Computed values

InDy6S4 (Cmcm) | DFT-r2SCAN (remark: 4f moments left out) | magnetization M: 0.00 μB per atom